Computed values

Crystal; Symmetry; Case; Theory; Remark; Result
In2BAs3; Imm2; -; RPBE; -; density of states within about 0.2 eV of the Fermi level 0.024 states/eV per atom
Co2Ni2Cu; R-3m; (10-11) facet, 8.5 Å thick layer; GGA-PBEsol; -; "density of states within about 0.2 eV of the Fermi level 1.190 states/eV per atom; spin polarisation near the Fermi level -71.44 %; largest spin moment on one atom 1.812 μB"
Au; -; (111) thin film, approximately 12 Å thick, with Ag on the outermost Au sites; BLYP; -; density of states within about 0.2 eV of the Fermi level 0.303 states/eV per atom
MoP; P-6m2; (11-20) facet, 8.0 Å thick layer; rev-vdW-DF2; -; density of states within about 0.2 eV of the Fermi level 0.938 states/eV per atom
Al; -; (001) facet, 6.0 Å thick layer; WC; doubtful; density of states within about 0.2 eV of the Fermi level 0.375 states/eV per atom
AlB2-type HfB2; P6/mmm; (11-20) facet, 7.8 Å thick layer; r²SCAN; -; density of states within about 0.2 eV of the Fermi level 0.399 states/eV per atom
NiAl2; Immm; (001) surface, 12.0 Å film; GGA-PBEsol; -; density of states within about 0.2 eV of the Fermi level 0.523 states/eV per atom
CsK; P4/mmm; -; PBEsol+D3(BJ); -; "density of states within about 0.2 eV of the Fermi level 0.922 states/eV per atom; mean Fermi velocity 4.777 10⁵ m/s"
MgAg2La; -; (110) thin film, thickness t ≈ 10 Å (ordered-cell indices); GGA-PBEsol; -; density of states within about 0.2 eV of the Fermi level 0.792 states/eV per atom
PdPtSbI; P3m1; (11-20) facet, 8.5 Å thick layer; GGA-PBEsol; -; density of states within about 0.2 eV of the Fermi level 0.443 states/eV per atom
HfCu; Pm-3m; (110) facet, 9.0 Å thick layer; GGA-PBEsol; -; density of states within about 0.2 eV of the Fermi level 1.194 states/eV per atom
WGeSi; P4/nmm; -; GGA-PBEsol; -; "density of states within about 0.2 eV of the Fermi level 0.160 states/eV per atom; shear modulus (Hill average) 170.7 GPa; Young's modulus (Hill average) 403.0 GPa; elastic constant C11 396.5 GPa; elastic constant C12 124.6 GPa; elastic constant C13 102.3 GPa"
RuNiCu; I4mm; (110) facet, 9.1 Å thick layer; GGA-PBE; -; density of states within about 0.2 eV of the Fermi level 1.472 states/eV per atom
Ru; Fm-3m; -; LDA; -; "density of states within about 0.2 eV of the Fermi level 1.056 states/eV per atom; mean Fermi velocity 6.943 10⁵ m/s"
IrPtGeSi; Pmn21; (100) facet, 3.6 Å thick layer; r²SCAN; -; density of states within about 0.2 eV of the Fermi level 0.440 states/eV per atom
TiMoC2; R-3m; (10-10) facet, 5.3 Å thick layer; GGA-PBE; -; density of states within about 0.2 eV of the Fermi level 0.543 states/eV per atom
ThCd3; -; (0001) thin film, approximately 10 Å thick; PBEsol+SOC; -; density of states within about 0.2 eV of the Fermi level 0.711 states/eV per atom
PtPb4; Ccce; (001) facet, 10.0 Å thick layer; GGA-PBEsol; doubtful; density of states within about 0.2 eV of the Fermi level 0.618 states/eV per atom
CoPtSi4; P4/mmm; (101) facet, 12.8 Å thick layer; GGA-PBE; -; density of states within about 0.2 eV of the Fermi level 0.273 states/eV per atom
IrPd; R-3m; -; r²SCAN; -; "density of states within about 0.2 eV of the Fermi level 1.202 states/eV per atom; mean Fermi velocity 4.815 10⁵ m/s"
SnSi2CGe2; Imm2; -; GGA-PBE; -; density of states within about 0.2 eV of the Fermi level 0.233 states/eV per atom
Ca2Au2Pb; P4/mbm; (100) surface, 7.8 Å film; GGA-PBE; doubtful; density of states within about 0.2 eV of the Fermi level 0.593 states/eV per atom
NiGe; Pmmn; -; GGA-PBEsol; -; "density of states within about 0.2 eV of the Fermi level 0.333 states/eV per atom; mean Fermi velocity 5.801 10⁵ m/s"
CrP; -; (001) film, about 9 Å thick; GGA-PBE; doubtful; density of states within about 0.2 eV of the Fermi level 1.181 states/eV per atom
TiTaNbMo3; Cmm2; (010) facet, 9.1 Å thick layer; r2SCAN+rVV10; -; density of states within about 0.2 eV of the Fermi level 0.951 states/eV per atom
PdNiGe; P4/nmm; (001) facet, 12.6 Å thick layer; GGA-PBE; -; density of states within about 0.2 eV of the Fermi level 0.193 states/eV per atom
ZrTi; P-3m1; (10-10) facet, 5.3 Å thick layer; GGA-PBE; -; density of states within about 0.2 eV of the Fermi level 1.617 states/eV per atom
AgCuO4; Imma; (110) facet, 6.1 Å thick layer; PBE+D3(BJ); -; density of states within about 0.2 eV of the Fermi level 0.814 states/eV per atom
IrPd2NiGe2; P4/nmm; (100) surface, 3.7 Å film; r²SCAN; -; density of states within about 0.2 eV of the Fermi level 0.669 states/eV per atom
rock-salt LuS; Fm-3m; (110) surface, 11.3 Å film; GGA-PBE; doubtful; density of states within about 0.2 eV of the Fermi level 0.467 states/eV per atom
LaSbTe; P4/nmm; (100) facet, 6.5 Å thick layer; PBE+D3(BJ); doubtful; density of states within about 0.2 eV of the Fermi level 0.763 states/eV per atom
CoNiSi2; Pmc21; -; r²SCAN; -; density of states within about 0.2 eV of the Fermi level 0.316 states/eV per atom